DFT results

tetragonal Cu2CdGeSe4, under biaxial strain of -3.6% in the (001) plane, other dimensions fixed; r²SCAN; mean nearest-neighbour (NN) spacing: 2.380 Å; minimum first-shell distance around Ge: 2.361 Å; longest Ge–X distance (X = first-shell neighbor): 2.361 Å